{"formula": "ordered CdS0.25Se0.5Te0.25", "sg": "P4/mmm", "xc": "GGA-PBEsol", "energy of formation [eV per atom]": -0.4}